{"compound": "amorphous In-Zn oxide (In:Zn = 1:5)", "system": "O atom (neighbours Zn at 1.96 Å (which has 4 O), Zn at 1.97 Å (4 O), Zn at 2.09 Å (5 O), In at 2.10 Å (5 O)), defect-free, quenched sample 4, 1 eV broadening, energy scale calibrated to ZnO's measured peak", "method": "r²SCAN with half a core hole", "remark": "such values missed their lab check; a learned potential made the glass", "oxygen K-edge XAS onset (0.25 Mb cross-section threshold) [eV]": 531.57, "spectral centroid Ec of the oxygen K-edge absorption in the range 528 to 548 eV [eV]": 539.07, "E_peak (O K-edge XAS, peak 1 of 4) [eV]": 534.2, "hν at the 2nd of 4 O K-edge absorption maxima [eV]": 537.6, "energy of the 3rd of 4 peaks in the O K-edge XAS spectrum [eV]": 542.9, "O K-edge XAS peak position (4th of 4 peaks) [eV]": 545.7}
{"compound": "wurtzite AlN", "space_group": "P63mc", "system": "Hf on Al's site next to a vacancy of Al, charge -1, spin 1/2, about C1 symmetry, nucleus: Hf with 5 N at 1.93 to 2.54 Å, part of the defect, 4.3 Å from the atom with the most spin", "method": "HSE06", "remark": "the isotropic part lacks core polarization", "¹⁷⁷Hf Fermi contact hyperfine interaction [MHz]": -0.34, "¹⁷⁷Hf anisotropic hyperfine parameter b (A∥ = a + 2b) [MHz]": 0.13}
{"compound": "cubic InAl₃As₄", "space_group": "P4̄3m", "system": "Te_As, chemically ordered alloy, elemental reservoirs (Δμi = 0 for all species)", "method": "HSE06", "remark": "not checked against measurements", "formation energy ΔEf with the Fermi level at the center of the bandgap [eV]": 0.38, "energetically most favorable charge state, Fermi level halfway between VBM and CBM [e]": 1, "defect formation energy ΔHD,q (q = +1, EF = EV) [eV]": -0.70}
{"compound": "aqueous-phase scission of the indium–oxygen bond in InF₂(H₂O)-OIn(OH)₂(H₂O) (a molecular model for In₂O₃) by HCl", "system": "extra explicit H2O: 3, etchant: 1 mol/L, preassociated, pathway: metal binds incoming ligand first", "method": "ωB97M-V/SMD//B3LYP-D4", "remark": "this method missed its lab check; the change with temperature is unreliable; the metal has fewer neighbors than in many solids, so may react far more easily than its film; the metal may hold too few waters; ωB97M-V's barriers on metals are below measured ones; forms with a further bridge, which can be much lower, were left out", "free energy of activation ΔG_act (80 °C, max. rise from reactants or any prior minimum) [kJ/mol]": 40.1, "base-10 logarithm of the per-bond Eyring rate in s⁻¹ at 80 °C and a pre-associated etchant concentration of 1 mol L⁻¹": 6.9}
{"compound": "cubic CaF₂ (calcium difluoride)", "space_group": "Fm3̄m", "system": "Na_Ca, total magnetization (μB): 2 for q = +1, 1 for q = 0", "method": "DD-r²SCAN", "remark": "one vibration describes it poorly; such values missed their lab check", "HR factor, q = +1, starting at the q = 0 geometry": 53, "effective vibrational energy ħΩ of the charge +1 state along the +1/0 configuration coordinate [meV]": 46, "HR factor, q = 0, starting at the q = +1 geometry": 100, "effective vibrational energy ħΩ of the charge 0 state along the +1/0 configuration coordinate [meV]": 34, "emission FWHM at 0 K for electron capture in charge state +1 [eV]": 1.02}
{"compound": "gas-phase dissociative electron attachment e⁻ + Pt(OH)(acac) → Pt(acac)⁻ + OH", "system": "acac: acetylacetonato", "method": "ωB97M-V//ωB97X-D3(BJ)", "remark": "not checked against measurements", "Eth (thermochemical, 0 K) [eV]": 2.46}
{"compound": "amorphous In-Ga-Zn oxide (In:Ga:Zn = 1:4:1)", "system": "Ga atom (bonded to 4 O; 3.29 Å from the defect) at interstitial H (charge -1; as H on metal; nearest metals Ga at 1.8 Å, In at 1.9 Å, Ga at 2.2 Å, Ga at 3.2 Å and Ga at 3.3 Å)", "method": "LAK on r²SCAN geometries", "remark": "such values missed their lab check; a learned potential made the glass; usually not the lowest form at this charge; includes a lasting rearrangement of the glass", "⁷¹Ga quadrupolar coupling constant C_Q [MHz]": -13.6}
{"compound": "bare Co(0001)", "system": "reaction BCl3 → BCl2* + Cl* (dissociative adsorption), 0.84 nm² cell", "method": "r²SCAN+rVV10", "zero-point vibrational contribution to the activation energy out of the adsorbed precursor state [eV]": -0.01, "zero-point energy correction to the transition-state energy relative to the separated reactants [eV]": -0.03, "ZPE contribution to the adsorption energy of the precursor state before reaction [eV]": -0.02, "zero-point energy correction to the reaction energy from the separated reactants to the product [eV]": -0.02}
{"compound": "hydroxylated (101) face of α-cristobalite SiO₂ with 4.9 OH nm⁻² present as single silanols", "system": "band of the O-H stretch of hydrogen-bonded OH bonded to Hf and Si (one mode per cell) at the reacting site before the step O-HfCl3* + H → O-HfCl2* + HCl (earlier: HfCl4 binds at O-H and loses Cl as HCl), A_cell = 1.6 nm²", "method": "rev-vdW-DF2", "average bond length for the stretching mode [Å]": 0.990}
{"compound": "polar orthorhombic (Pca21) HfO2 with Er on 6.25% of the cation sites and compensating vacancies on 1.56% of the O sites", "system": "(111) film at 0% biaxial strain, one quasi-random Hf30Er2O63 cell, uniform polarization reversal with oxygen crossing the cation planes, through Pbcm", "method": "PBEsol", "remark": "not checked against measurements", "energy barrier for polarization reversal [meV per formula unit]": 165.9, "ΔE between final and initial polarization states, E_final − E_initial, with dopants kept on their original sites [meV per formula unit]": 2.8, "half the switched polarization along c [μC cm⁻²]": 67.0}
{"compound": "ZrS₂ monolayer on a polar CuBiP₂S₆ monolayer", "system": "commensurate √3×√3/1×1 stack, 30° relative rotation, matching strain applied to the polar layer, its dipole moment directed away from ZrS₂, which faces its copper-free side", "method": "optB86b-vdW", "remark": "not checked against measurements", "VBO (ZrS₂ − polar layer) [eV]": -0.150, "ZrS₂ VBM with respect to the vacuum level below the polar layer [eV]": -6.217, "CBO (ZrS₂ CBM minus polar-layer CBM) [eV]": -1.019, "E_CBM(ZrS₂) − E_vac(below the polar layer) [eV]": -5.091}
{"compound": "β-Si₃N₄(0001) (NH₂: 6.0/nm², NH: 6.0/nm²)", "system": "reaction N-SiH2Cl* + N → N-SiHCl* + NH (hydrogen abstraction by a radical; following N-H* + SiH2Cl2 → N-SiH2Cl* + HCl; the grafted Si is bonded to one NH of the surface), lateral cell size 1.50 nm²", "method": "transition-state theory on RPBE//r²SCAN+rVV10", "remark": "not checked against measurements", "log10(r/s⁻¹) per free site from the gas at 1 Torr and 100 °C": 1.4, "log10(r/s⁻¹) per free site from the gas at 1 Torr and 200 °C": 2.1, "log10(r/s⁻¹) per free site from the gas at 1 Torr and 300 °C": 2.6, "log10(r/s⁻¹) per free site from the gas at 1 Torr and 400 °C": 2.9}
{"compound": "gas-phase ligand exchange Rh(C2H4)2(acac) + SiH3N(CH3)2 → Rh(N(CH3)2)(C2H4)2 + SiH3OC(CH3)(CHC(CH3)(O))", "system": "acac: acetylacetonate", "method": "transition-state theory with Eckart tunneling on PBE0-D3(BJ)//ωB97X-D3(BJ)", "remark": "not checked against measurements; in ωB97M-V at 300 °C it's limited by the products' separation, so only an upper bound", "log₁₀ of the rate coefficient in cm³ molecule⁻¹ s⁻¹ at 100 °C in the high-pressure limit": -29.8, "log₁₀ of the rate coefficient in cm³ molecule⁻¹ s⁻¹ at 200 °C in the high-pressure limit": -25.3, "log₁₀ of the rate coefficient in cm³ molecule⁻¹ s⁻¹ at 300 °C in the high-pressure limit": -23.2, "log₁₀ of the rate coefficient in cm³ molecule⁻¹ s⁻¹ at 400 °C in the high-pressure limit": -22.2}
{"compound": "Si(110) surface with each topmost Si atom bonded to one F atom", "system": "etch step F2(g) → F (on a further Si) + F (on the site's neighbour Si), with the surface's Si-Si parted (the first reaction of F2 near the Si-Si chain bond of (*Si)(*SiF)2SiF), 1.25 nm² slab model", "method": "r²SCAN+rVV10", "remark": "its k-points omit Γ, so the gap may be too wide", "pre-reaction highest occupied energy level of the slab with respect to vacuum [eV]": -7.01, "energy of the lowest unoccupied state of the initial slab, referenced to vacuum [eV]": -5.02}
{"compound": "cubic boron monophosphide", "system": "Cᵢ, defect conc. 1E20/cm³, charge 0", "method": "PBEsol (partly with r²SCAN force constants) + T-matrix and Boltzmann transport", "remark": "the same calculation in r2SCAN missed its lab check; from a small supercell, whose images affect the defect strongly; the force constants are rough", "phonon thermal conductivity degradation (T = 300 K) [%]": 77, "defect contribution to the thermal resistivity at 300 K [m K/kW]": 6.7}
{"compound": "zinc-blende ZnS(110) with a monolayer of H₂S (one per top-layer Zn) that is one-third dissociated to SH and H", "system": "surface Zn atom (bonded to 3 S, and to S of the adsorbate; 2.1 Å below the adsorbate-free surface's top heavy atom) beside reacted EtSH (bonded to the surface, from which H2S came loose), surface coverage 0.82 nm⁻²", "method": "r²SCAN ΔSCF on r²SCAN+rVV10 geometries", "remark": "its lab check passed, but had no case like this; the surface is metastable, as it has a lower form; other products may be lower", "Zn 2p3/2 core-level shift with respect to the substrate line [eV]": -0.07, "initial-state contribution to the substrate-referenced zinc 2p3/2 binding-energy shift [eV]": -0.18, "screening component of the substrate-referenced zinc 2p3/2 binding-energy shift [eV]": 0.11}
{"compound": "scission of surface-bound CCHCC(O)CH₂CH₂CC into surface-bound CH₂C(O)CCHC and CH₂CC on Ir(100)", "method": "rev-vdW-DF2", "length of the breaking C-C bond at the TS [Å]": 2.55, "ν_imag of the transition state (magnitude, slab frozen) [cm-1]": 228, "net Bader charge of the adsorbate at the transition state [e]": -1.21, "ZPE correction to Ea,fwd [eV]": -0.11}
{"compound": "beta-gallia", "space_group": "C2/m", "system": "(Be_Ga + Mg_Ga) complex, charge -1, spin 1/2, on the Ga site with 4 O at a mean 1.84 Å and the Ga site with 6 O at a mean 2.00 Å, about C1 symmetry, nucleus: Ga with 4 O at 1.81 to 1.91 Å, 1.91 Å from the atom with the most spin", "method": "HSE06", "e²qQ/h for ⁶⁹Ga [MHz]": 28.9, "electric field gradient asymmetry parameter": 0.86, "Voronoi spin population of the atom [electrons]": -0.007, "s-projected spin magnetization within the atom's PAW sphere [electrons]": -0.005, "Np↑ − Np↓ in the atom's PAW sphere [electrons]": -0.010, "d-projected spin magnetization within the atom's PAW sphere [electrons]": 0.004}
{"compound": "4H-SiC with SiO₂ films on its polar faces", "system": "C atom (bonded to 1 C at 1.57 Å and 3 Si at 1.92 to 1.94 Å; 1.7 Å from the defect's centre; 5.9 Å into the 4H-SiC from the interface at the C face (000-1) of 4H-SiC) at a Si vacancy (charge +1; spin moment 1 μB; 6.4 Å into the 4H-SiC from the interface at the C face (000-1) of 4H-SiC) in a stack", "method": "HSE06 ΔSCF", "remark": "atoms' shifts narrowly missed their lab check; one small model of the interface; the mean of any spin-split line; atoms move off their sites", "C 1s core-level shift (CLS) referenced to the same atom in the defect-free cell [eV]": 1.11}
{"compound": "antipolar orthorhombic (Pbca) ZrO2 with La on 6.25% of the cation sites and compensating vacancies on 1.56% of the O sites", "system": "clamped to the polar phase's (111) plane at -3% biaxial strain, in its own lowest orientation, one quasi-random Zr30La2O63 cell", "method": "r²SCAN+rVV10", "effective coordination number of La": 6.4, "mean bond length around La [Å]": 2.359, "effective coordination number of Zr": 6.7, "mean bond length around Zr [Å]": 2.126, "effective coordination number of O": 3.3, "mean bond length around O [Å]": 2.130}
{"compound": "cubic gallium(III) arsenide", "system": "Mnᵢ, in the lowest-energy configuration along its migration path", "method": "HSE06", "remark": "a rival form or path lies close; the same calculation in r2SCAN missed its lab check", "lowest diagonal component of the elastic dipole tensor in its principal axes, for charge state +1 and a Fermi level at the valence band edge (positive if it swells the crystal) [eV]": 5.2, "middle eigenvalue of the elastic dipole tensor, charge state +1, EF at the valence band maximum (positive for lattice expansion) [eV]": 7.6, "largest elastic dipole eigenvalue at charge +1, Fermi energy at the valence-band maximum (positive if the lattice expands) [eV]": 10.6}
{"compound": "tetragonal NbAl₃ (niobium trialuminide)", "space_group": "I4/mmm", "system": "Ta diffusing by the vacancy mechanism, on the Al sublattice, in a pair with one Al vacancy", "method": "r2SCAN", "remark": "not checked against measurements", "Eb(solute–vacancy), with Eb > 0 for attraction [eV]": 0.45}
{"compound": "SiH3CH3 adsorbed on Si-terminated NbSi2(10-12) precovered with 9.1 Cl per nm²", "system": "1.53 nm² cell", "method": "RPBE//rev-vdW-DF2", "remark": "the same calculation in rev-vdW-DF2 missed its lab check on clean surfaces; the surface itself rearranges; an adsorbed state may be short-lived; the layer has a lower arrangement that the search missed; the search may have missed a lower arrangement of the layer; may include a further rebuilding of the surface; it binds differently on the clean surface", "ΔE_ads relative to the clean surface (positive = weaker adsorption) [eV]": 0.26}
{"compound": "hydroxylated (0001) surface of α-Al₂O₃ at a bridging OH coverage of 15.3 nm⁻²", "system": "band of the C-C stretch of CH bonded to two C (mixed with the Si-C stretch of C bonded to two C and Si; bend of CH bonded to two C; the 3rd highest in wavenumber of 3 such; one mode per cell) at the reacting site after the step O-H* + SiPh(OMe)3 → O-SiPh(OMe)2* + MeOH, A_cell = 1.4 nm²", "method": "rev-vdW-DF2", "remark": "the product may have lower forms", "average bond length for the stretching mode [Å]": 1.405}
{"compound": "aluminum and tungsten co-doped ZrO₂, antipolar orthorhombic phase (Pbca), at 6.25% and 3.12% of cation sites, respectively", "system": "cell and ions relaxed to zero stress, single Zr₂₉Al₂WO₆₄ SQS cell", "method": "r²SCAN+rVV10", "remark": "not checked against measurements", "minimum pseudocubic lattice parameter [Å]": 5.001, "intermediate pseudo-cubic cell parameter [Å]": 5.064, "maximum pseudocubic lattice parameter [Å]": 5.227}
{"compound": "CH₃ adsorbed on the Al-terminated Al₃Ti(110) surface pre-covered by 17.9 Ti nm⁻²", "system": "lateral cell area: 1.4 nm²", "method": "rev-vdW-DF2", "remark": "this method missed its lab check on clean surfaces; the program warned about an electronic state", "chemisorption or physisorption energy (negative if bound) [eV]": -3.07, "ΔE_ads relative to the clean surface (positive = weaker adsorption) [eV]": -1.13}
{"compound": "gas-phase dissociative ionization e⁻ + Se(NH2)(OtBu) → Se(OtBu) + NH2⁺ + 2 e⁻", "method": "r²SCAN-D4//ωB97X-D3(BJ)", "remark": "not checked against measurements", "Eth (thermochemical, 0 K) [eV]": 13.48}
{"compound": "PhNH2 on bare GaSb(110)", "system": "not dissociated, surface concentration 0.63E14 cm-2", "method": "r²SCAN+rVV10", "length of the shortest adsorbate-to-surface N-Ga bond [Å]": 2.16, "maximum change in C–N bond length upon adsorption [Å]": 0.045, "maximum change in N–H bond length upon adsorption [Å]": 0.017, "largest change in C-C bond length on adsorption [Å]": -0.010}
{"compound": "amorphous InGaZnO4 of low density (5.24 g/cm³)", "system": "nearest metal to an H on metal at an O vacancy holding two H (charge 0)", "method": "r2SCAN", "remark": "such values missed their lab check; a learned potential made the glass; some sites include a lasting rearrangement of the glass", "absolute ⁷¹Ga C_Q (mean of 9 sites where that metal is Ga) [MHz]": 17.0, "smallest absolute ⁷¹Ga NQCC (C_Q) across 9 sites where that atom is Ga [MHz]": 12.2, "greatest absolute value of e²qQ/h (C_Q) for ⁷¹Ga among 9 such sites occupied by gallium [MHz]": 26.5, "1σ width of the distribution of ⁷¹Ga quadrupolar coupling magnitudes C_Q over 9 sites where that atom is gallium [MHz]": 5.2}
{"compound": "amorphous In-Zn oxide (In:Zn = 1:1)", "system": "In atom (bonded to 6 O; 3.41 Å from the defect) at interstitial H (charge -1; as a hydroxyl; nearest metals In at 2.6 Å, In at 2.7 Å, In at 3.2 Å, In at 3.2 Å and In at 3.4 Å)", "method": "HSE06 on r²SCAN geometries", "remark": "such values missed their lab check, which had only other elements; a learned potential made the glass; it may ionize in a larger cell; metals trap two of the electrons, and in HSE06 such forms are almost never as stable as charge +1", "C_Q(¹¹⁵In) [MHz]": -95}
{"compound": "gaseous SiF3(hmds)", "system": "name: (bis(trimethylsilyl)amino)trifluorosilane", "method": "binary-encounter-Bethe (BEB) theory on Hartree-Fock orbitals with an ωB97M-V threshold", "remark": "not checked against measurements", "k_ion (Maxwellian electrons, kBT = 2 eV) [m³/s]": 3.3e-16, "k_ion (Maxwellian electrons, kBT = 3 eV) [m³/s]": 3.4e-15, "k_ion (Maxwellian electrons, kBT = 5 eV) [m³/s]": 2.7e-14, "k_ion (Maxwellian electrons, kBT = 10 eV) [m³/s]": 1.7e-13}
{"compound": "reaction Co(acac)2* → Co(CH3C(O)CHC(CH2)O)(acac)* + H* on Si-terminated CoSi2(111) precovered with 6.1 Co per nm²", "system": "1.49 nm² cell, acac: acetylacetonate", "method": "rev-vdW-DF2", "remark": "this method missed its lab check on clean surfaces' barriers", "ETS − EIS, with the adsorbed reactant as initial state [eV]": 0.56, "ETS − E(gas-phase reactant) [eV]": -2.65, "transition-state destabilisation relative to the clean surface, both energies referenced to the gas (positive = less stable) [eV]": -1.16}